one more CH3 adsorbate on a Rh(211) slab preloaded with 7.5 CH3 per nm², 1.07 nm² cell
functional: rev-vdW-DF2
nearest surface Rh distance from adsorbate C: 2.06 Å
longest intra-adsorbate C-H bond length: 1.10 Å